First-principles data

Formula	Symmetry	Case	Method	Result
monoclinic HgAgAsS3	Cc	+1.6% biaxial strain in the (010) plane, other dimensions held	r2SCAN meta-GGA	strain energy per atom 2.581 meV atom⁻¹; average in-plane normal stress (+ tensile, − compressive) 1.182 GPa
GeBiSbSe4	-	nanosheet, -1.2% biaxial strain in its plane	DFT (PBEsol)	average nearest-neighbour interatomic distance 2.770 angstrom; distance between the outermost atomic planes 10.50 angstrom; minimum distance from Bi to its nearest neighbors 2.842 angstrom; longest Bi bond length in the first coordination shell 3.033 angstrom
trigonal Al2Ga4N3As3	P3m1	-	LAK	density of states within about 0.4 eV of the Fermi energy 0.060 states/eV per atom
A15 GaV3	-	+2.25% uniaxial strain along [001]	DFT (PBE)	atomic volume 13.8 Å³ per atom